Computed values

Q: What does HSE06+D3 give for monoclinic CuBO2 (space group C2/c)?
A: The average distance between Cu and its 2 nearest neighbours is 1.893 Å.